Computed values

Pt3SSe5 (space group P3m1), neutral O in an interstitial position (O_i), supercell size: 36 atoms by r²SCAN => density of states N(E) averaged over approximately EF ± 0.4 eV 0.174 states/eV per atom
Fe3Co2Ni intermetallic (space group P4/mmm), neutral vacancy on the Fe sublattice (V_Fe) (next to 8 Co and 6 Fe), supercell size: 24 atoms by GGA-PBEsol => density of states N(E) averaged over approximately EF ± 0.4 eV 0.878 states/eV per atom, spin polarization around the Fermi energy -63.97 %, total magnetization of the cell 46.7 μB, maximum local spin moment 2.749 μB
Ta5NbN3 (space group Cm) by GGA-PBEsol => density of states N(E) averaged over approximately EF ± 0.4 eV 0.379 states/eV per atom
Li5ScN2Te (space group P4/mmm), Ge at the Sc position (Ge_Sc), sublattice concentration 1/4 by optB88-vdW (remark: doubtful) => density of states N(E) averaged over approximately EF ± 0.4 eV 0.103 states/eV per atom
cubic vanadium monocarbide, Ti at the vanadium position (Ti_V), x_Ti = 25% by r²SCAN => density of states N(E) averaged over approximately EF ± 0.4 eV 0.480 states/eV per atom
Ti2Ga (space group P63/mmc), In substituting for Ga, 1 in 12 by r²SCAN => density of states N(E) averaged over approximately EF ± 0.4 eV 0.980 states/eV per atom
RuIr3O8 (ruthenium iridium oxide) (space group C2/m), N at the O position (N_O) (site 3 of 3), x_N = 6.25% by GGA-PBE => density of states N(E) averaged over approximately EF ± 0.4 eV 0.469 states/eV per atom
NbPt2Se6 (niobium platinum selenide) (space group P-3m1), Bi at the Pt position (Bi_Pt), x_Bi = 25% by rev-vdW-DF2 => density of states N(E) averaged over approximately EF ± 0.4 eV 0.445 states/eV per atom
beryllium (Be) (space group P63/mmc), neutral vacancy (V_Be), supercell size: 72 atoms by GGA-PBEsol => density of states N(E) averaged over approximately EF ± 0.4 eV 0.092 states/eV per atom
Mn2CoIrSi2 (manganese cobalt iridium silicide) (space group Pmc21) by revPBE => density of states N(E) averaged over approximately EF ± 0.4 eV 0.675 states/eV per atom, spin polarization around the Fermi energy -17.03 %, maximum local spin moment 2.907 μB
Ir3RuSe8 (iridium ruthenium selenide) (space group R-3) by GGA-PBEsol (remark: doubtful) => density of states N(E) averaged over approximately EF ± 0.4 eV 0.618 states/eV per atom
HfZr2WO8 (hafnium zirconium tungsten oxide) (space group P-4m2) by r2SCAN+D3(BJ) => density of states N(E) averaged over approximately EF ± 0.4 eV 0.284 states/eV per atom, ΔH_mix relative to Hf3WO8 (P-4m2) and Zr3WO8 (P-4m2) -0.528 meV per atom
Hf2InN3 (space group Immm) by GGA-PBE => density of states N(E) averaged over approximately EF ± 0.4 eV 0.297 states/eV per atom
Ta2VC3 (tantalum vanadium carbide) (space group P-3m1) by r²SCAN => density of states N(E) averaged over approximately EF ± 0.4 eV 0.398 states/eV per atom
ordered Hf0.25Zr0.5Ti0.25N (space group P2/m), in-plane biaxial strain of +1.2%, (001) orientation ({0001} in the parent hexagonal cell) by GGA-PBEsol => density of states N(E) averaged over approximately EF ± 0.4 eV 0.370 states/eV per atom
shandite Rh3Sn2S2 (space group R-3m) by SCAN => density of states N(E) averaged over approximately EF ± 0.4 eV 0.455 states/eV per atom
Mg7Al intermetallic (space group P-6m2), neutral vacancy on the Al sublattice (V_Al), supercell size: 48 atoms by revPBE => density of states N(E) averaged over approximately EF ± 0.4 eV 0.403 states/eV per atom
AuCu3Sn4 (space group P2/m), In substituting for Sn (next to 2 Au and 4 Cu), 1 in 16 by vdW-DF => density of states N(E) averaged over approximately EF ± 0.4 eV 0.358 states/eV per atom
MAX-phase Mo2GaC, Sn at the Ga position (Sn_Ga), (0001) biaxial strain ε∥ = +1.2% (ordered-cell indexing), 25% Sn by GGA-PBEsol => density of states N(E) averaged over approximately EF ± 0.4 eV 0.599 states/eV per atom
BaCuP (barium copper phosphide) (space group P63/mmc) by GGA-PBEsol => density of states N(E) averaged over approximately EF ± 0.4 eV 0.215 states/eV per atom
TaWMoP3 (space group Cm), C substituting for P (next to 1 Mo, 3 Ta and 2 W), 5.56% C by r²SCAN => density of states N(E) averaged over approximately EF ± 0.4 eV 0.415 states/eV per atom
Zr3C2 (zirconium carbide) (space group R-3c) by GGA-PBEsol => density of states N(E) averaged over approximately EF ± 0.4 eV 0.608 states/eV per atom
MoGeSi (space group I4mm), neutral C in an interstitial position (C_i), supercell size: 27 atoms by GGA-PBE => density of states N(E) averaged over approximately EF ± 0.4 eV 0.221 states/eV per atom
titanium oxybromide (TiOBr) (space group Pmmn) by WC => density of states N(E) averaged over approximately EF ± 0.4 eV 0.534 states/eV per atom